IGZO (P2/m), Al_Ga-N_O, Ga and Zn ordered in rows, charge +2, spin 1/2, on the O site with 2 Ga and 2 Zn at a mean 1.99 Å, about Cs symmetry, nucleus: O with 2 Ga at 1.86 to 1.93 Å and 1 Zn at 2.06 Å, 3.09 Å from the atom with the most spin, mean of 2 alike by r2SCAN on HSE06 geometries (remark: in a test radical the isotropic part was over 25% off the all-electron value) → isotropic hyperfine interaction with the oxygen-17 nucleus -4.89 MHz, ¹⁷O dipolar hyperfine coupling T (A∥ = a_iso + 2T) -2.38 MHz
(101) facet of SiO₂ (α-cristobalite) terminated by NH₂ at an areal density of 4.9 nm⁻², band of the scissor of NH2 bonded to Si (7 modes per cell) at the reacting site before the step N-H* + HfCl4 → N-HfCl3* + HCl, in-plane cell area of 1.6 nm² by HSE06-D3(BJ) (remark: not checked against measurements; one of several forms of this termination) → IR intensity per cell with the field normal to the surface 180 km/mol
single Mo atom on free-standing ML 1T-TiS₂ with a top-bottom S vacancy pair at the shortest possible separation, at the saddle point for penetration through the sheet by r2SCAN+rVV10 → sheet deformation energy 0.93 eV
a-Al₂O₃ with an OH site density of 7.2 sites/nm², reaction [C2H3O2]* + AlMe3 → Me* + [C2H3O2]AlMe2* (AlMe3 = trimethylaluminium) at a full inhibitor layer of acetic acid (bound by AcOH + OH* → C2H3O2* + H2O; 5.4 per nm²), less one molecule per cell,, cell footprint 1.11 nm², gas pressure set to 10 Pa by transition-state theory on ωB97M-V//r2SCAN+rVV10 (remark: not checked against measurements; one patch of a glass that a learned potential made; the reference layer relaxed to a lower form; the slab has a lower form; with estimated vibrations) → log10 of the first-order rate constant for reaction of the adsorbed species, in s⁻¹, at 250 °C -5.9